Relaxed structures from a DFT study of Al3Sc (Pm-3m); L12 structure, under a constant hydrostatic pressure of 4 GPa, in tension along [100]

They can include metastable forms, forms that only their symmetry keeps from distorting, and reference structures, such as a clean host or a free molecule. Many lattices were held, and may come from another functional.

The crystal (Al3Sc), relaxed in r2SCAN with its tensile strain held at 1% and its other strains free, under a hydrostatic pressure of 4 GPa:
{"group": "P4/mmm", "cell": {"a": 4.023, "c": 4.07}, "sites": [["Al", "1c", 0.5, 0.5, 0], ["Al", "2e", 0, 0.5, 0.5], ["Sc", "1a", 0, 0, 0]]}

The crystal (Al3Sc), relaxed in r2SCAN with its tensile strain held at 2.5% and its other strains free, under a hydrostatic pressure of 4 GPa:
{"group": "P4/mmm", "cell": {"a": 4.013, "c": 4.131}, "sites": [["Al", "1c", 0.5, 0.5, 0], ["Al", "2e", 0, 0.5, 0.5], ["Sc", "1a", 0, 0, 0]]}

The crystal (Al3Sc), relaxed in r2SCAN with its tensile strain held at 5% and its other strains free, under a hydrostatic pressure of 4 GPa:
{"group": "P4/mmm", "cell": {"a": 3.999, "c": 4.231}, "sites": [["Al", "1c", 0.5, 0.5, 0], ["Al", "2e", 0, 0.5, 0.5], ["Sc", "1a", 0, 0, 0]]}

The crystal (Al3Sc), relaxed in r2SCAN with its tensile strain held at 7.5% and its other strains free, under a hydrostatic pressure of 4 GPa:
{"group": "P4/mmm", "cell": {"a": 3.985, "c": 4.332}, "sites": [["Al", "1c", 0.5, 0.5, 0], ["Al", "2e", 0, 0.5, 0.5], ["Sc", "1a", 0, 0, 0]]}

The crystal (Al3Sc), relaxed in r2SCAN with its tensile strain held at 10% and its other strains free, under a hydrostatic pressure of 4 GPa:
{"group": "P4/mmm", "cell": {"a": 3.971, "c": 4.433}, "sites": [["Al", "1c", 0.5, 0.5, 0], ["Al", "2e", 0, 0.5, 0.5], ["Sc", "1a", 0, 0, 0]]}

The crystal (Al3Sc), relaxed in r2SCAN with its tensile strain held at 12.5% and its other strains free, under a hydrostatic pressure of 4 GPa:
{"group": "P4/mmm", "cell": {"a": 3.956, "c": 4.534}, "sites": [["Al", "1c", 0.5, 0.5, 0], ["Al", "2e", 0, 0.5, 0.5], ["Sc", "1a", 0, 0, 0]]}

The crystal (Al3Sc), relaxed in r2SCAN with its tensile strain held at 15% and its other strains free, under a hydrostatic pressure of 4 GPa:
{"group": "P4/mmm", "cell": {"a": 3.939, "c": 4.634}, "sites": [["Al", "1c", 0.5, 0.5, 0], ["Al", "2e", 0, 0.5, 0.5], ["Sc", "1a", 0, 0, 0]]}

The crystal (Al3Sc), relaxed in r2SCAN with its tensile strain held at 17.5% and its other strains free, under a hydrostatic pressure of 4 GPa:
{"group": "P4/mmm", "cell": {"a": 3.925, "c": 4.735}, "sites": [["Al", "1c", 0.5, 0.5, 0], ["Al", "2e", 0, 0.5, 0.5], ["Sc", "1a", 0, 0, 0]]}

The crystal (Al3Sc), relaxed in r2SCAN with its tensile strain held at 20% and its other strains free, under a hydrostatic pressure of 4 GPa:
{"group": "P4/mmm", "cell": {"a": 3.915, "c": 4.836}, "sites": [["Al", "1c", 0.5, 0.5, 0], ["Al", "2e", 0, 0.5, 0.5], ["Sc", "1a", 0, 0, 0]]}

The crystal (Al3Sc), relaxed in r2SCAN with its tensile strain held at 22.5% and its other strains free, under a hydrostatic pressure of 4 GPa:
{"group": "P4/mmm", "cell": {"a": 3.907, "c": 4.937}, "sites": [["Al", "1c", 0.5, 0.5, 0], ["Al", "2e", 0, 0.5, 0.5], ["Sc", "1a", 0, 0, 0]]}

The crystal (Al3Sc), relaxed in r2SCAN with its tensile strain held at 25% and its other strains free, under a hydrostatic pressure of 4 GPa:
{"group": "P4/mmm", "cell": {"a": 3.898, "c": 5.037}, "sites": [["Al", "1c", 0.5, 0.5, 0], ["Al", "2e", 0, 0.5, 0.5], ["Sc", "1a", 0, 0, 0]]}

The crystal (Al3Sc), relaxed in r2SCAN with its tensile strain held at 27.5% and its other strains free, under a hydrostatic pressure of 4 GPa:
{"group": "P4/mmm", "cell": {"a": 3.887, "c": 5.138}, "sites": [["Al", "1c", 0.5, 0.5, 0], ["Al", "2e", 0, 0.5, 0.5], ["Sc", "1a", 0, 0, 0]]}

The crystal (Al3Sc), relaxed in r2SCAN with its tensile strain held at 32.5% and its other strains free, under a hydrostatic pressure of 4 GPa:
{"group": "P4/mmm", "cell": {"a": 3.867, "c": 5.34}, "sites": [["Al", "1c", 0.5, 0.5, 0], ["Al", "2e", 0, 0.5, 0.5], ["Sc", "1a", 0, 0, 0]]}

The crystal (Al3Sc), relaxed in r2SCAN with its tensile strain held at 35% and its other strains free, under a hydrostatic pressure of 4 GPa:
{"group": "P4/mmm", "cell": {"a": 3.854, "c": 5.44}, "sites": [["Al", "1c", 0.5, 0.5, 0], ["Al", "2e", 0, 0.5, 0.5], ["Sc", "1a", 0, 0, 0]]}

The crystal (Al3Sc), relaxed in r2SCAN with its tensile strain held at 30% and its other strains free, under a hydrostatic pressure of 4 GPa:
{"group": "P4/mmm", "cell": {"a": 3.878, "c": 5.239}, "sites": [["Al", "1c", 0.5, 0.5, 0], ["Al", "2e", 0, 0.5, 0.5], ["Sc", "1a", 0, 0, 0]]}

The crystal (Al3Sc), relaxed in PBEsol with its tensile strain held at 1% and its other strains free, under a hydrostatic pressure of 4 GPa:
{"group": "P4/mmm", "cell": {"a": 4.012, "c": 4.059}, "sites": [["Al", "1c", 0.5, 0.5, 0], ["Al", "2e", 0, 0.5, 0.5], ["Sc", "1a", 0, 0, 0]]}

The crystal (Al3Sc), relaxed in PBEsol with its tensile strain held at 2.5% and its other strains free, under a hydrostatic pressure of 4 GPa:
{"group": "P4/mmm", "cell": {"a": 4.002, "c": 4.119}, "sites": [["Al", "1c", 0.5, 0.5, 0], ["Al", "2e", 0, 0.5, 0.5], ["Sc", "1a", 0, 0, 0]]}

The crystal (Al3Sc), relaxed in PBEsol with its tensile strain held at 5% and its other strains free, under a hydrostatic pressure of 4 GPa:
{"group": "P4/mmm", "cell": {"a": 3.986, "c": 4.22}, "sites": [["Al", "1c", 0.5, 0.5, 0], ["Al", "2e", 0, 0.5, 0.5], ["Sc", "1a", 0, 0, 0]]}

The crystal (Al3Sc), relaxed in PBEsol with its tensile strain held at 7.5% and its other strains free, under a hydrostatic pressure of 4 GPa:
{"group": "P4/mmm", "cell": {"a": 3.972, "c": 4.32}, "sites": [["Al", "1c", 0.5, 0.5, 0], ["Al", "2e", 0, 0.5, 0.5], ["Sc", "1a", 0, 0, 0]]}

The crystal (Al3Sc), relaxed in PBEsol with its tensile strain held at 10% and its other strains free, under a hydrostatic pressure of 4 GPa:
{"group": "P4/mmm", "cell": {"a": 3.957, "c": 4.421}, "sites": [["Al", "1c", 0.5, 0.5, 0], ["Al", "2e", 0, 0.5, 0.5], ["Sc", "1a", 0, 0, 0]]}

The crystal (Al3Sc), relaxed in PBEsol with its tensile strain held at 12.5% and its other strains free, under a hydrostatic pressure of 4 GPa:
{"group": "P4/mmm", "cell": {"a": 3.943, "c": 4.521}, "sites": [["Al", "1c", 0.5, 0.5, 0], ["Al", "2e", 0, 0.5, 0.5], ["Sc", "1a", 0, 0, 0]]}

The crystal (Al3Sc), relaxed in PBEsol with its tensile strain held at 15% and its other strains free, under a hydrostatic pressure of 4 GPa:
{"group": "P4/mmm", "cell": {"a": 3.926, "c": 4.622}, "sites": [["Al", "1c", 0.5, 0.5, 0], ["Al", "2e", 0, 0.5, 0.5], ["Sc", "1a", 0, 0, 0]]}

The crystal (Al3Sc), relaxed in PBEsol with its tensile strain held at 17.5% and its other strains free, under a hydrostatic pressure of 4 GPa:
{"group": "P4/mmm", "cell": {"a": 3.912, "c": 4.722}, "sites": [["Al", "1c", 0.5, 0.5, 0], ["Al", "2e", 0, 0.5, 0.5], ["Sc", "1a", 0, 0, 0]]}

The crystal (Al3Sc), relaxed in PBEsol with its tensile strain held at 20% and its other strains free, under a hydrostatic pressure of 4 GPa:
{"group": "P4/mmm", "cell": {"a": 3.9, "c": 4.823}, "sites": [["Al", "1c", 0.5, 0.5, 0], ["Al", "2e", 0, 0.5, 0.5], ["Sc", "1a", 0, 0, 0]]}

The crystal (Al3Sc), relaxed in PBEsol with its tensile strain held at 22.5% and its other strains free, under a hydrostatic pressure of 4 GPa:
{"group": "P4/mmm", "cell": {"a": 3.893, "c": 4.923}, "sites": [["Al", "1c", 0.5, 0.5, 0], ["Al", "2e", 0, 0.5, 0.5], ["Sc", "1a", 0, 0, 0]]}

The crystal (Al3Sc), relaxed in PBEsol with its tensile strain held at 25% and its other strains free, under a hydrostatic pressure of 4 GPa:
{"group": "P4/mmm", "cell": {"a": 3.883, "c": 5.024}, "sites": [["Al", "1c", 0.5, 0.5, 0], ["Al", "2e", 0, 0.5, 0.5], ["Sc", "1a", 0, 0, 0]]}

The crystal (Al3Sc), relaxed in PBEsol with its tensile strain held at 27.5% and its other strains free, under a hydrostatic pressure of 4 GPa:
{"group": "P4/mmm", "cell": {"a": 3.872, "c": 5.124}, "sites": [["Al", "1c", 0.5, 0.5, 0], ["Al", "2e", 0, 0.5, 0.5], ["Sc", "1a", 0, 0, 0]]}

The crystal (Al3Sc), relaxed in PBEsol with its tensile strain held at 32.5% and its other strains free, under a hydrostatic pressure of 4 GPa:
{"group": "P4/mmm", "cell": {"a": 3.848, "c": 5.325}, "sites": [["Al", "1c", 0.5, 0.5, 0], ["Al", "2e", 0, 0.5, 0.5], ["Sc", "1a", 0, 0, 0]]}

The crystal (Al3Sc), relaxed in PBEsol with its tensile strain held at 35% and its other strains free, under a hydrostatic pressure of 4 GPa:
{"group": "P4/mmm", "cell": {"a": 3.835, "c": 5.425}, "sites": [["Al", "1c", 0.5, 0.5, 0], ["Al", "2e", 0, 0.5, 0.5], ["Sc", "1a", 0, 0, 0]]}

The crystal (Al3Sc), relaxed in PBEsol with its tensile strain held at 37.5% and its other strains free, under a hydrostatic pressure of 4 GPa:
{"group": "P4/mmm", "cell": {"a": 3.828, "c": 5.526}, "sites": [["Al", "1c", 0.5, 0.5, 0], ["Al", "2e", 0, 0.5, 0.5], ["Sc", "1a", 0, 0, 0]]}

The crystal (Al3Sc), relaxed in PBEsol with its tensile strain held at 40% and its other strains free, under a hydrostatic pressure of 4 GPa:
{"group": "P4/mmm", "cell": {"a": 3.822, "c": 5.626}, "sites": [["Al", "1c", 0.5, 0.5, 0], ["Al", "2e", 0, 0.5, 0.5], ["Sc", "1a", 0, 0, 0]]}

The crystal (Al3Sc), relaxed in PBEsol with its tensile strain held at 42.5% and its other strains free, under a hydrostatic pressure of 4 GPa:
{"group": "P4/mmm", "cell": {"a": 3.816, "c": 5.727}, "sites": [["Al", "1c", 0.5, 0.5, 0], ["Al", "2e", 0, 0.5, 0.5], ["Sc", "1a", 0, 0, 0]]}

The crystal (Al3Sc), relaxed in PBEsol with its tensile strain held at 45% and its other strains free, under a hydrostatic pressure of 4 GPa:
{"group": "P4/mmm", "cell": {"a": 3.812, "c": 5.827}, "sites": [["Al", "1c", 0.5, 0.5, 0], ["Al", "2e", 0, 0.5, 0.5], ["Sc", "1a", 0, 0, 0]]}

The crystal (Al3Sc), relaxed in PBEsol with its tensile strain held at 47.5% and its other strains free, under a hydrostatic pressure of 4 GPa:
{"group": "P4/mmm", "cell": {"a": 3.809, "c": 5.928}, "sites": [["Al", "1c", 0.5, 0.5, 0], ["Al", "2e", 0, 0.5, 0.5], ["Sc", "1a", 0, 0, 0]]}

The crystal (Al3Sc), relaxed in PBEsol with its tensile strain held at 50% and its other strains free, under a hydrostatic pressure of 4 GPa:
{"group": "P4/mmm", "cell": {"a": 3.806, "c": 6.028}, "sites": [["Al", "1c", 0.5, 0.5, 0], ["Al", "2e", 0, 0.5, 0.5], ["Sc", "1a", 0, 0, 0]]}

The crystal (Al3Sc), relaxed in PBEsol with its tensile strain held at 52.5% and its other strains free, under a hydrostatic pressure of 4 GPa:
{"group": "P4/mmm", "cell": {"a": 3.803, "c": 6.129}, "sites": [["Al", "1c", 0.5, 0.5, 0], ["Al", "2e", 0, 0.5, 0.5], ["Sc", "1a", 0, 0, 0]]}

The crystal (Al3Sc), relaxed in PBEsol with its tensile strain held at 30% and its other strains free, under a hydrostatic pressure of 4 GPa:
{"group": "P4/mmm", "cell": {"a": 3.861, "c": 5.224}, "sites": [["Al", "1c", 0.5, 0.5, 0], ["Al", "2e", 0, 0.5, 0.5], ["Sc", "1a", 0, 0, 0]]}

The crystal (Al3Sc), relaxed in RPBE with its tensile strain held at 1% and its other strains free, under a hydrostatic pressure of 4 GPa:
{"group": "P4/mmm", "cell": {"a": 4.068, "c": 4.116}, "sites": [["Al", "1c", 0.5, 0.5, 0], ["Al", "2e", 0, 0.5, 0.5], ["Sc", "1a", 0, 0, 0]]}

The crystal (Al3Sc), relaxed in RPBE with its tensile strain held at 2.5% and its other strains free, under a hydrostatic pressure of 4 GPa:
{"group": "P4/mmm", "cell": {"a": 4.058, "c": 4.177}, "sites": [["Al", "1c", 0.5, 0.5, 0], ["Al", "2e", 0, 0.5, 0.5], ["Sc", "1a", 0, 0, 0]]}

The crystal (Al3Sc), relaxed in RPBE with its tensile strain held at 5% and its other strains free, under a hydrostatic pressure of 4 GPa:
{"group": "P4/mmm", "cell": {"a": 4.043, "c": 4.279}, "sites": [["Al", "1c", 0.5, 0.5, 0], ["Al", "2e", 0, 0.5, 0.5], ["Sc", "1a", 0, 0, 0]]}

The crystal (Al3Sc), relaxed in RPBE with its tensile strain held at 7.5% and its other strains free, under a hydrostatic pressure of 4 GPa:
{"group": "P4/mmm", "cell": {"a": 4.028, "c": 4.381}, "sites": [["Al", "1c", 0.5, 0.5, 0], ["Al", "2e", 0, 0.5, 0.5], ["Sc", "1a", 0, 0, 0]]}

The crystal (Al3Sc), relaxed in RPBE with its tensile strain held at 10% and its other strains free, under a hydrostatic pressure of 4 GPa:
{"group": "P4/mmm", "cell": {"a": 4.012, "c": 4.483}, "sites": [["Al", "1c", 0.5, 0.5, 0], ["Al", "2e", 0, 0.5, 0.5], ["Sc", "1a", 0, 0, 0]]}

The crystal (Al3Sc), relaxed in RPBE with its tensile strain held at 12.5% and its other strains free, under a hydrostatic pressure of 4 GPa:
{"group": "P4/mmm", "cell": {"a": 3.996, "c": 4.585}, "sites": [["Al", "1c", 0.5, 0.5, 0], ["Al", "2e", 0, 0.5, 0.5], ["Sc", "1a", 0, 0, 0]]}

The crystal (Al3Sc), relaxed in RPBE with its tensile strain held at 15% and its other strains free, under a hydrostatic pressure of 4 GPa:
{"group": "P4/mmm", "cell": {"a": 3.98, "c": 4.687}, "sites": [["Al", "1c", 0.5, 0.5, 0], ["Al", "2e", 0, 0.5, 0.5], ["Sc", "1a", 0, 0, 0]]}

The crystal (Al3Sc), relaxed in RPBE with its tensile strain held at 17.5% and its other strains free, under a hydrostatic pressure of 4 GPa:
{"group": "P4/mmm", "cell": {"a": 3.966, "c": 4.789}, "sites": [["Al", "1c", 0.5, 0.5, 0], ["Al", "2e", 0, 0.5, 0.5], ["Sc", "1a", 0, 0, 0]]}

The crystal (Al3Sc), relaxed in RPBE with its tensile strain held at 20% and its other strains free, under a hydrostatic pressure of 4 GPa:
{"group": "P4/mmm", "cell": {"a": 3.954, "c": 4.891}, "sites": [["Al", "1c", 0.5, 0.5, 0], ["Al", "2e", 0, 0.5, 0.5], ["Sc", "1a", 0, 0, 0]]}

The crystal (Al3Sc), relaxed in RPBE with its tensile strain held at 22.5% and its other strains free, under a hydrostatic pressure of 4 GPa:
{"group": "P4/mmm", "cell": {"a": 3.948, "c": 4.992}, "sites": [["Al", "1c", 0.5, 0.5, 0], ["Al", "2e", 0, 0.5, 0.5], ["Sc", "1a", 0, 0, 0]]}

The crystal (Al3Sc), relaxed in RPBE with its tensile strain held at 25% and its other strains free, under a hydrostatic pressure of 4 GPa:
{"group": "P4/mmm", "cell": {"a": 3.937, "c": 5.094}, "sites": [["Al", "1c", 0.5, 0.5, 0], ["Al", "2e", 0, 0.5, 0.5], ["Sc", "1a", 0, 0, 0]]}

The crystal (Al3Sc), relaxed in RPBE with its tensile strain held at 27.5% and its other strains free, under a hydrostatic pressure of 4 GPa:
{"group": "P4/mmm", "cell": {"a": 3.927, "c": 5.196}, "sites": [["Al", "1c", 0.5, 0.5, 0], ["Al", "2e", 0, 0.5, 0.5], ["Sc", "1a", 0, 0, 0]]}

The crystal (Al3Sc), relaxed in RPBE with its tensile strain held at 32.5% and its other strains free, under a hydrostatic pressure of 4 GPa:
{"group": "P4/mmm", "cell": {"a": 3.904, "c": 5.4}, "sites": [["Al", "1c", 0.5, 0.5, 0], ["Al", "2e", 0, 0.5, 0.5], ["Sc", "1a", 0, 0, 0]]}

The crystal (Al3Sc), relaxed in RPBE with its tensile strain held at 35% and its other strains free, under a hydrostatic pressure of 4 GPa:
{"group": "P4/mmm", "cell": {"a": 3.891, "c": 5.502}, "sites": [["Al", "1c", 0.5, 0.5, 0], ["Al", "2e", 0, 0.5, 0.5], ["Sc", "1a", 0, 0, 0]]}

The crystal (Al3Sc), relaxed in RPBE with its tensile strain held at 37.5% and its other strains free, under a hydrostatic pressure of 4 GPa:
{"group": "P4/mmm", "cell": {"a": 3.883, "c": 5.604}, "sites": [["Al", "1c", 0.5, 0.5, 0], ["Al", "2e", 0, 0.5, 0.5], ["Sc", "1a", 0, 0, 0]]}

The crystal (Al3Sc), relaxed in RPBE with its tensile strain held at 40% and its other strains free, under a hydrostatic pressure of 4 GPa:
{"group": "P4/mmm", "cell": {"a": 3.877, "c": 5.706}, "sites": [["Al", "1c", 0.5, 0.5, 0], ["Al", "2e", 0, 0.5, 0.5], ["Sc", "1a", 0, 0, 0]]}

The crystal (Al3Sc), relaxed in RPBE with its tensile strain held at 42.5% and its other strains free, under a hydrostatic pressure of 4 GPa:
{"group": "P4/mmm", "cell": {"a": 3.87, "c": 5.808}, "sites": [["Al", "1c", 0.5, 0.5, 0], ["Al", "2e", 0, 0.5, 0.5], ["Sc", "1a", 0, 0, 0]]}

The crystal (Al3Sc), relaxed in RPBE with its tensile strain held at 45% and its other strains free, under a hydrostatic pressure of 4 GPa:
{"group": "P4/mmm", "cell": {"a": 3.867, "c": 5.909}, "sites": [["Al", "1c", 0.5, 0.5, 0], ["Al", "2e", 0, 0.5, 0.5], ["Sc", "1a", 0, 0, 0]]}

The crystal (Al3Sc), relaxed in RPBE with its tensile strain held at 47.5% and its other strains free, under a hydrostatic pressure of 4 GPa:
{"group": "P4/mmm", "cell": {"a": 3.863, "c": 6.011}, "sites": [["Al", "1c", 0.5, 0.5, 0], ["Al", "2e", 0, 0.5, 0.5], ["Sc", "1a", 0, 0, 0]]}

The crystal (Al3Sc), relaxed in RPBE with its tensile strain held at 30% and its other strains free, under a hydrostatic pressure of 4 GPa:
{"group": "P4/mmm", "cell": {"a": 3.915, "c": 5.298}, "sites": [["Al", "1c", 0.5, 0.5, 0], ["Al", "2e", 0, 0.5, 0.5], ["Sc", "1a", 0, 0, 0]]}
